{"formula": "amorphous ternary oxide containing gallium and zinc in a mole ratio of 1 to 5", "case": "Zn atom (bonded to 4 O; 3.33 Å from the defect) at interstitial H (charge -1; as H on metal; nearest metals Zn at 1.7 Å, Zn at 1.8 Å, Zn at 2.6 Å, Zn at 3.3 Å and Zn at 3.3 Å)", "xc": "LAK on r²SCAN geometries", "remark": "such values missed their lab check; a learned potential made the glass; usually not the lowest form at this charge", "electric quadrupole interaction constant C_Q(⁶⁷Zn) [MHz]": -19.7}
{"formula": "gas-phase reaction AsMe2(iBu) → AsMe2 + iBu", "xc": "PBE0-D3(BJ)", "DH_298 (bond dissociation enthalpy) [kJ/mol]": 255.2, "ΔS(298 K, 1 bar) for the reaction [J/(mol K)]": 191}
{"formula": "gas-phase dissociative ionization e⁻ + SbMe → Sb + CH3⁺ + 2 e⁻", "xc": "ωB97M-V//ωB97X-D3(BJ)", "remark": "not checked against measurements", "0 K thermochemical threshold energy [eV]": 11.86}
{"formula": "the gas-phase protolysis Ir(EtCp)(cod) + HCl → Ir(cod)Cl + EtCpH", "case": "EtCpH: 1-ethylcyclopentadiene, cod: 1,5-cyclooctadiene", "xc": "ωB97M-V//ωB97X-D3(BJ)", "ratio of the Eckart tunneling-corrected to the uncorrected rate constant for the highest TS at 100 °C": 1, "ratio of the Eckart tunneling-corrected to the uncorrected rate constant for the highest TS at 200 °C": 1, "ratio of the Eckart tunneling-corrected to the uncorrected rate constant for the highest TS at 300 °C": 1, "ratio of the Eckart tunneling-corrected to the uncorrected rate constant for the highest TS at 400 °C": 1}
{"formula": "Si dangling bond (backed by three O) near the interface of nitrided SiO2 on Si0.75Ge0.25(110) strained to Si", "case": "6.1 Å into the amorphous SiO2 from interface 1, total charge 0, reaction: Si• + H2 → Si-H + H", "xc": "HSE06", "remark": "one path at one site in one model; this method missed its lab check", "ΔE‡ (forward) [eV]": 0.46, "reverse activation energy [eV]": 0.13, "energy of the final state relative to the initial state [eV]": 0.33}
{"formula": "bare RuAl(110)", "case": "surface Al atom (bonded to 6 Ru and 4 Al, and to C of the adsorbate; level with the adsorbate-free surface's top heavy atom) beside intact adsorbed CH3, coverage 1.00 per nm²", "xc": "RPBE ΔSCF on r²SCAN+rVV10 geometries", "remark": "its lab check passed, but had no case like this; its calibration, in a metal, may not carry over", "binding energy of the Al 2p3/2 photoemission line (zero at the Fermi level, calibrated using one measured line) [eV]": 72.20}
{"formula": "gas-phase reaction ScCl3(CO) → ScCl3 + CO", "xc": "a collision-limit estimate on ωB97M(2)//PBE0-D3(BJ)", "remark": "not checked against measurements", "upper-bound log10 k(p→∞) at 200 °C, with k in s⁻¹": 9.4, "upper-bound log10 k(p→∞) at 300 °C, with k in s⁻¹": 10.7, "upper-bound log10 k(p→∞) at 400 °C, with k in s⁻¹": 11.6}
{"formula": "initially bare amorphous InGaZnO4, after adsorbing 6.0 HF per nm²", "case": "removal of one surface atom as ZnF2(g), 1.16 nm² cell", "xc": "rev-vdW-DF2//r²SCAN+rVV10", "remark": "not checked against measurements; a rebuilt layer, which a real surface needn't reach; an upper bound; one patch of a glass that a learned potential made", "ΔE_rem (minimum over sites found, any ligands supplied by the surface) [eV]": 3.55}
{"formula": "gaseous SiHFCl⁻", "case": "singlet, anion of: chlorofluorosilyl radical", "xc": "ωB97X-D3(BJ)", "Hirshfeld charge of the silicon atom [e]": -0.15, "Hirshfeld charge of the hydrogen atom [e]": -0.17, "Hirshfeld charge of the fluorine atom [e]": -0.30, "Hirshfeld charge of the chlorine atom [e]": -0.38}
{"formula": "bare Pt(111)", "case": "reaction Mo(CO)6 → Mo(CO)5* + CO*, 1.07 nm² cell", "xc": "optB88-vdW//r²SCAN+rVV10", "remark": "r2SCAN+rVV10 missed its lab check on barriers; a lower, reacted state exists; its electronic state is in doubt", "activation barrier from the adsorbed state [eV]": 0.09}
{"formula": "Al", "sg": "Fm-3m", "case": "fully relaxed (110)[1-10] shear deformation", "xc": "RPBE", "remark": "past the first instability in r2SCAN", "true (Cauchy) shear stress when sheared by 21% [GPa]": 5.00, "true (Cauchy) shear stress when sheared by 22.8% [GPa]": 4.94, "true (Cauchy) shear stress when sheared by 24.5% [GPa]": 4.40}
{"formula": "cleavage of iodine from surface-bound WO2I, with WO2 and I both staying adsorbed, on tetragonal WSi2(112) terminated by silicon", "xc": "harmonic transition-state theory on RPBE//rev-vdW-DF2", "remark": "the surface itself rearranges", "log₁₀(k_−1/s⁻¹), reverse step, per site with θ = 1 for each reacting adsorbate, T = 300 °C": 10.3}